Simulation summary

- Al8NiSc2 (P4/mmm): r2SCAN, from the Fermi surface mean plasma frequency 4.83 eV
- TiTa3Co8Ga3Si (Pm-3m): r2SCAN, from the Fermi surface mean plasma frequency 2.90 eV
- HfTa3Ni2 (Fmm2): r2SCAN, from the Fermi surface mean plasma frequency 3.52 eV
- Co2PaSi2 (I4/mmm): r2SCAN, from the Fermi surface mean plasma frequency 3.21 eV
- B2 FeCo (Pm-3m): r2SCAN, from the Fermi surface mean plasma frequency 7.20 eV
- Ge3Zr5 (P63/mcm): r2SCAN, from the Fermi surface mean plasma frequency 2.78 eV
- Ta3W2Ni4 (I4/mmm): r2SCAN, from the Fermi surface mean plasma frequency 3.70 eV
- Al4Ba (I4/mmm): r2SCAN, from the Fermi surface mean plasma frequency 3.84 eV
- Ni4Si2Ta3 (Cmcm): r2SCAN, from the Fermi surface mean plasma frequency 1.81 eV
- Hf3Ni12Sc (Im-3m): r2SCAN, from the Fermi surface mean plasma frequency 3.15 eV
- RuSi (Pnma): r2SCAN, from the Fermi surface mean plasma frequency 3.47 eV
- MoRe3Al2 (P4mm): r2SCAN, from the Fermi surface mean plasma frequency 4.21 eV
- NiTh (Cmcm): r2SCAN, from the Fermi surface mean plasma frequency 4.19 eV
- MnNi (I41/amd): r2SCAN, from the Fermi surface mean plasma frequency 3.43 eV
- AlFeTa (Imma): r2SCAN, from the Fermi surface mean plasma frequency 1.88 eV
- Al3LaRh2 (Cmcm): r2SCAN, from the Fermi surface mean plasma frequency 3.74 eV
- Ni4Ta2W3 (I4mm): r2SCAN, from the Fermi surface mean plasma frequency 3.12 eV
- Re2Rh3W (Pmma): r2SCAN, from the Fermi surface mean plasma frequency 5.40 eV
- Ir2MnW (P4/mmm): r2SCAN, from the Fermi surface mean plasma frequency 5.39 eV
- AlHfNi (Imma): r2SCAN, from the Fermi surface mean plasma frequency 4.06 eV
- NiPtW (C2/c): r2SCAN, from the Fermi surface mean plasma frequency 4.26 eV
- C16Ga5SnTa22Tl (P3m1): r2SCAN, from the Fermi surface mean plasma frequency 2.80 eV
- Ru3Ta (Pm-3m): r2SCAN, from the Fermi surface mean plasma frequency 7.90 eV
- Ni3Si (Pm-3m): r2SCAN, from the Fermi surface mean plasma frequency 1.96 eV